Compound; Space group; Functional; Energy separation ΔE to the next valence band [eV]
AgBiSe3Sr; P21/m, monoclinic; r2SCAN+rVV10; 0.25